When BVC2 (P3m1, trigonal) is calculated with PW91, the calculated VBM–CBM gap is 0.00 eV.
We ran BLYP on a sheet of VCl3 and found that its near-Fermi-level density of states (DOS, window half-width ≈ 0.2 eV) is 0.783 states/eV per atom, its spin polarization near the Fermi level is 100 % and its highest spin magnetic moment among all atomic sites is 2.053 μ_B.
We ran MACE-MPA-0 (machine-learned potential) on NiCuIn4 (I422) and found that its elastic stiffness constant C44 is 18.90 GPa.
When SnTiSe3Te (P21/m, monoclinic) is calculated with DFT (LDA), the calculated VBM–CBM gap is 0.00 eV.
When Au4NF (I-4m2) is calculated with DFT-PBEsol, the near-Fermi-level density of states (DOS, window half-width ≈ 0.2 eV) is 0.337 states/eV per atom.
When tetragonal tungsten silicide (-3.6% (001) biaxial strain) is calculated with DFT (LDA), the near-Fermi-level density of states (DOS, window half-width ≈ 0.2 eV) is 0.108 states/eV per atom, the elastic strain energy is 64.48 meV atom⁻¹ and the average in-plane stress (tensile positive) is -22.56 GPa.
When In2SeS (Pmn21, orthorhombic) is calculated with DFT-PBE, the lowest optical phonon frequency at Γ (imaginary shown as negative) is 34.53 cm⁻¹, the orientationally averaged electronic relative permittivity ε_r,∞ is 9.763 and the direction-averaged n(0) is 3.125.
When Sc2ZnSiO6 (P21/c, monoclinic) is calculated with rigid-ion Morse (force field), the volume per atom is 9.9 Å³/atom.